First-principles data

rhombohedral Be1 S1 Si2 (space group R3m), (01-15) surface plane / r2SCAN (remark: may be polar) / γ_surf: 1.0 J m⁻²
tetragonal Ba1 Cd2 Mg4 (space group P42/mnm) / r2SCAN / bulk modulus B0: 35 GPa
tetragonal Au4 Pd5 Sm1 (space group P4/m) / r2SCAN / ρ_calc: 14.28 g/cm3 / energy above the convex hull of competing phases: 9 meV atom⁻¹ / density of states at the Fermi energy: 0.26 per eV per atom
tetragonal Al2 Ge1 N4 Zn1 (space group P-42m) / HISS / calculated HISS band gap: 4.80 eV / offset of the lowest direct gap above the band gap calculated with HISS: 0.00 eV
orthorhombic Ba5 Cu4 Pd4 (space group Pmma) / r2SCAN+rVV10 / bulk modulus B0: 44 GPa
tetragonal B1 Be2 N4 P1 (space group I-4), temperature: 300 / HSE06 / BTE-calculated κ_latt in the direction of easiest heat flow at room temperature (DFT-HSE06): 314.64 W/(m·K) / mean lattice contribution to the thermal conductivity at room temperature with all elements monoisotopic (Boltzmann equation, HSE06): 299.82 W/(m·K) / relative contribution of four-phonon processes to the scattering of heat-carrying modes at room temperature, from the Boltzmann transport equation with HSE06: 1.5 % / κ-weighted median phonon MFP (HSE06, BTE, 300 K): 255.7 nm / 300 K lattice thermal conductivity (LTC) along a from the Peierls–Boltzmann equation using HSE06: 274.29 W/(m·K) / b-axis lattice thermal conductivity at room temperature (HSE06, phonon BTE): 274.29 W/(m·K)
monoclinic C2 Mo1 N1 Ti2 (space group P21/m) / r2SCAN / mean atomic volume: 10 Å3/atom
MnFeCoNiB4 (space group Pmm2) / r2SCAN / bulk modulus B0: 264 GPa
Ca6PdSi2 (space group P-62m) / r2SCAN+rVV10 / ρ_calc: 2.73 g/cm3 / energy above the convex hull of competing phases: 104 meV atom⁻¹ / cohesion energy: 3.48 eV per atom / density of states at the Fermi energy: 0.72 per eV per atom
GaNb3S6 (space group P6322) / HSE06 / mean atomic volume: 18 Å3/atom
rhombohedral Cr3 Ga2 O12 (space group R-3) / r2SCAN / magnetic moment per atom: 0.0 Bohr magnetons per atom
orthorhombic germanium(II) selenide (GeSe) (space group Cmcm) / r2SCAN+D4 / G-modulus: 17 GPa / Young's modulus E: 43 GPa
tetragonal Nb2 O3 Ta1 (space group P4/mmm) / r2SCAN / mean atomic volume: 12 Å3/atom
orthorhombic Ga1 Lu1 O7 Sb1 Y1 (space group Imma) / r2SCAN / E_form: -2.8 eV per atom
tetragonal Bi1 F2 Sr2 (space group I4/mmm), (103) surface plane / r2SCAN+rVV10 / γ_surf: 0.6 J m⁻²
orthorhombic stannous sulfide (SnS) (space group Ama2), temperature: 600, bands: hse06, carriers: holes, doping: 19 / perturbation theory (r2SCAN) / high-frequency dielectric constant used as input to AMSET: 14.0
KW3S3 (space group P63/m) / r2SCAN, for the best-conducting or the mean polarisation / interband onset energy (interband ε₂ = 1, best-conducting or average polarisation): 2.35 eV / lowest plasmon energy ħω_p (highest-conductivity or averaged polarization): 0.96 eV
TlCdO2 (space group P4/mmm) / r2SCAN / magnetic moment per atom: 0.0 Bohr magnetons per atom
orthorhombic Pa1 Te5 (space group Cmcm) / vdW-DF-cx / mean atomic volume: 35 Å3/atom
Mn2GeTe4 (space group Pnma) / r2SCAN / ρ_calc: 5.60 g/cm3 / energy above the convex hull of competing phases: 33 meV atom⁻¹ / cohesion energy: 3.11 eV per atom
Cu2Ge3O8 (space group C2/m) / HSE06, on the structure from r2SCAN+U / high-frequency dielectric constant: 3.87
double perovskite Sr2ScSbO6 (space group P21/c) / G0W0 with spin-orbit coupling / calculated energy gap: 6.6 eV
orthorhombic Ba1 In1 O1 (space group Pmma) / r2SCAN / ρ_calc: 6.42 g/cm3 / energy above the convex hull of competing phases: 99 meV atom⁻¹ / cohesion energy: 4.19 eV per atom / density of states at the Fermi energy: 0.15 per eV per atom
rhombohedral Cd1 Hf2 Mg1 N4 (space group R3m) / r2SCAN+rVV10 / ρ_calc: 9.09 g/cm3 / cohesion energy: 5.76 eV per atom
MgAl2SiN4 (space group Cmc21) / r2SCAN / G-modulus: 118 GPa / Young's modulus E: 296 GPa
Cu5Te4 (space group Pmm2) / r2SCAN / G-modulus: 19 GPa / Young's modulus E: 49 GPa
rhombohedral Al2 N9 Zn1 Zr6 (space group R3m) / r2SCAN / E_form: -1.7 eV per atom
rhombohedral Ca1 Fe2 Na3 O12 P3 (space group R-3c) / r2SCAN+U (remark: without LO-TO splitting) / highest optical phonon frequency at Γ: 1138 1/cm
zircon gadolinium orthovanadate / r2SCAN / G-modulus: 49 GPa / Young's modulus E: 130 GPa
orthorhombic Bi2 O5 Ti1 (space group Cmc21), start: r²SCAN, carriers: electrons / G0W0 from r2SCAN, with spin-orbit coupling where it matters, at 300 K / electron DOS effective mass (G0W0): 0.37 m₀
stannite Cu2ZnSiTe4 (space group I-42m) / HSE06 / calculated energy gap: 1.0 eV; vs experimental value: band gap = 1.47 eV (stannite, 300 K, direct)
orthorhombic Cu1 Sb1 Se1 Te1 (space group Pnma), temperature: 600, bands: hse06, carriers: electrons, doping: 19 / AMSET without the carriers' screening of phonons (r2SCAN's bands fitted to HSE06's, with spin-orbit coupling) / Fröhlich scattering fraction for electrons in the impurity-free crystal at 600 K: 81 % / Fröhlich scattering rate for electrons in the pristine material at 600 K: 120.0 per ps / n-type Seebeck coefficient S (10¹⁹ cm⁻³, 600 K, AMSET): -449 uV/K